Computed values

compound & space group & system & method & metastable transition level ε(0/1-) measured from the VBM [eV] & metastable transition level ε(1-/2-) measured from the VBM [eV] \\
\hline
monoclinic ZrO2 & P21/c & (Ga_{Zr}–Ga_{Zr}) defect complex & r2SCAN meta-GGA & 1.10 & 0.44 \\